Computed values

| formula | space group | case | method | remark | result |
|---|---|---|---|---|---|
| NbC | I4/mmm | under +1.6% of biaxial strain in the (001) plane | DFT (PBE) | - | lattice parameter a 3.221 Å; lattice parameter c 4.456 Å |
| ordered Ta0.25Nb0.75P | C2 | neutral P vacancy defect (site 3 of 3), 32-atom supercell, elemental reference states | DFT-LDA | doubtful: it includes the strain energy of another functional's geometry | formation energy 4.9 eV |
| ordered PtS0.4Se1.6 | P-3m1 | neutral Pt interstitial, 45-atom simulation cell | optB88-vdW | - | electronic DOS in a window of about ±0.4 eV centered on the Fermi energy 0.296 states/eV per atom |
| Al3Pt2 | P-3m1 | (10-10) slab, 3.7 Å thick film | DFT (PBE) | - | electron work function 4.6 eV |
| GST225 (Ge2Sb2Te5) | Cm | (010) slab, 12.0 Å thick film | r2SCAN meta-GGA | - | ionization potential (IP) 4.6 eV |
| Mg2PCl | P3m1 | (11-20) slab, 7.9 Å thick film | DFT (PBE) | - | surface energy γ 0.6 J/m^2 |
| SnMg2Br6 | C2/m | - | PET-MAD-S 1.6+D3(BJ) (machine-learned potential) | - | average volume per atom 29 Å³ per atom |
| ordered PbS0.2Se0.4Te0.4 | R3m | (11-20) slab, 8.8 Å thick film | r2SCAN meta-GGA | - | surface energy γ 0.3 J/m^2 |